DFT results

rSCAN run on Ba4Ca2GeSnTe8 (C2/m) (remark: doubtful: it includes the strain energy of another functional's geometry) finished: energy relative to the composition-weighted average of Ba2CaSnTe4 and Ba2CaGeTe4 in their P2/m forms = 1.971 meV per atom